DFT results

A gold dopant on a platinum site (site 3 of 3) in Pt<sub>3</sub>SnSeS<sub>7</sub> in Cm, No. 8 (doped with 8.33% gold) was studied in HISS, where its net spin magnetic moment per cell equals 1 μ_B and its maximum atom-resolved spin moment equals 0.238 μ_B.

Within GGA-PBEsol, an antimony dopant on a cobalt site in dicobalt boride in I4/mcm, No. 140 (1 of 16 replaced) (remark: doubtful: two programs disagree under PBEsol) is found to have a net spin magnetic moment per cell of 11.46 μ_B.

An oxygen dopant on a fluorine site in RbScHgF<sub>6</sub> in P312, No. 149 (doped with 2.78% oxygen) was studied in GGA-PBEsol, where its net spin magnetic moment per cell equals 1 μ_B and its maximum atom-resolved spin moment equals 0.735 μ_B.

A neutral manganese antisite on the calcium site in a sheet of Ca<sub>2</sub>MnBr<sub>6</sub> (27 atoms per supercell) was studied in r2SCAN+rVV10, where its net spin magnetic moment per cell equals 20 μ_B and its maximum atom-resolved spin moment equals 4.640 μ_B.

A neutral strontium monovacancy in SrAgCrSe<sub>3</sub> in P2<sub>1</sub>/m, No. 11 (24 atoms per supercell) was studied in MVS (remark: doubtful: the moment doesn't fit the electron count, so bands are partly filled on this k-mesh), where its net spin magnetic moment per cell equals 10.73 μ_B and its maximum atom-resolved spin moment equals 3.352 μ_B.

Within GGA-PBEsol, a neutral oxygen monovacancy in urania in Fm-3m, No. 225 (24 atoms per supercell) is found to have a net spin magnetic moment per cell of 16.03 μ_B and a maximum atom-resolved spin moment of 2.032 μ_B.

Within LDA+U, a neutral chromium antisite on the copper site in Cu<sub>2</sub>CrSe<sub>4</sub> in I-42m, No. 121 (35 atoms per supercell) is found to have a net spin magnetic moment per cell of 5.001 μ_B and a maximum atom-resolved spin moment of 3.226 μ_B.

A neutral calcium antisite on the iron site in CaFeO<sub>2</sub>Cl in C2/m, No. 12 (30 atoms per supercell) was studied in GAM (remark: not the ground state), where its net spin magnetic moment per cell equals 24 μ_B and its maximum atom-resolved spin moment equals 3.969 μ_B.

A chromium dopant on a tin site in chalcopyrite zinc tin antimonide (1 of 8 replaced) was studied in M08-SO, where its net spin magnetic moment per cell equals 2 μ_B and its maximum atom-resolved spin moment equals 3.950 μ_B.

A neutral Te-on-Sn antisite in Tl2MnSnTe4 in I-42m (32-atom cell) was studied in LDA (remark: not the ground state), where its net spin magnetic moment per cell equals 20 μ_B and its maximum atom-resolved spin moment equals 4.638 μ_B.

A carbon dopant on a sulfur site (site 1 of 2) in 4H-zinc sulphide in P6<sub>3</sub>mc, No. 186 (1 of 16 replaced) was studied in LDA (remark: doubtful: the moment doesn't fit the electron count, so bands are partly filled on this k-mesh), where its net spin magnetic moment per cell equals 1.144 μ_B and its maximum atom-resolved spin moment equals 0.582 μ_B.

Zr substituting for V in GdVO4 in I41/amd (25% Zr) was studied in PBEsol+SOC (remark: doubtful), where its net spin magnetic moment per cell equals 26.82 μ_B, its maximum atom-resolved spin moment equals 6.743 μ_B and its maximum absolute local orbital moment equals 0.020 μ_B.